Calculations on the gas-phase formation of Ir(SiH$_{3}$)(CO)$_{3}$ and CH$_{3}$CHCH$_{2}$ from Ir(CH$_{2}$CHCH$_{2}$)(CO)$_{3}$ and SiH$_{4}$ by silylation with ωB97X-D3(BJ) yield a Ir-Si distance (new bond in the first product) of 2.44 Å, a Ir-Si Mayer bond order (new bond in the first product) of 0.73, a Hirshfeld charge on the Ir in the first product of -0.10 e, a H-C distance (new bond in the second product) of 1.10 Å and a H-C Mayer bond order (new bond in the second product) of 0.96.
With ωB97X-D3(BJ), we obtain for the gas-phase silylation Ir(EtCp)(cod) + SiH4 → Ir(SiH3)(cod) + EtCpH (EtCpH: 1-ethylcyclopentadiene, cod: 1,5-cyclooctadiene) a Ir-Si distance (new bond in the first product) of 2.38 Å, a Ir-Si Mayer bond order (new bond in the first product) of 0.93, a Hirshfeld charge on the Ir in the first product of 0.15 e, a H-C distance (new bond in the second product) of 1.11 Å and a H-C Mayer bond order (new bond in the second product) of 0.92.
Calculations on gaseous Ir(SiH3)(CO)3⁻ (doublet, anion of: tricarbonyl(silyl)iridium) with ωB97X-D3(BJ) yield a Ir-Si distance of 2.339 Å, a Ir-C distance (center to ligand) of 1.902 Å, a C-Ir-C angle of 120 degrees and a C-Ir-Si angle of 92 degrees.
With ωB97X-D3(BJ), we obtain for gaseous Ir(SiH3)(CO)3 (name: tricarbonyl(silyl)iridium) a Ir-Si distance of 2.443 Å, a shortest Ir-C distance (center to ligand) of 1.925 Å, a longest Ir-C distance (center to ligand) of 1.939 Å, a smallest C-Ir-C angle of 97 degrees, a largest C-Ir-C angle of 166 degrees and a smallest C-Ir-Si angle of 82 degrees.
With ωB97X-D3(BJ), we obtain for gaseous Ir(SiH3)(CO)4⁺ (doublet, cation of: tetracarbonyl(silyl)iridium) a Ir-Si distance of 2.447 Å, a Ir-C distance (center to ligand) of 1.968 Å, a smallest C-Ir-C angle of 90 degrees, a largest C-Ir-C angle of 179 degrees, a smallest C-Ir-Si angle of 90 degrees and a largest C-Ir-Si angle of 95 degrees.